Computed values

With GGA-PBEsol, we obtain for CdTe (F-43m) (in compression along [111], other stresses relaxed) (remark: not checked against measurements; in r2SCAN an instability sets in before the peak) a first-peak true compressive stress of the perfect crystal of 8.15 GPa and an engineering compression strain ε_peak corresponding to the peak stress of 25 %.